Calculated properties

Q: What does r2SCAN meta-GGA give for TiVGe in I4/mmm?
A: The reflectance (450 nm) is 53 %, the reflectance (550 nm) is 53 %, the reflectance (633 nm) is 56 % and the reflectance (650 nm) is 57 %.